InAlPSb in Pmc21 was studied in B3PW91, where its calculated band gap Eg equals 1.44 eV.
Within optB88-vdW, CdGeAsSb in Cc (on the lattice of CdSnAsSb) is found to have a calculated band gap Eg of 0.00 eV.
In experiments on BaO (phase not stated), the band gap is 3.98 eV (2 K, direct, at X). Within HLE16, NiAs-type BaO in P63/mmc is found to have a calculated band gap Eg of 3.77 eV.
Measurements on unstrained NbO (NaCl type, Pm-3m) find a band gap of 0 eV (a metal, no gap). Within hybrid DFT (HSE06), niobium(II) oxide in R-3m (on the lattice of VO) is found to have a calculated band gap Eg of 0.00 eV.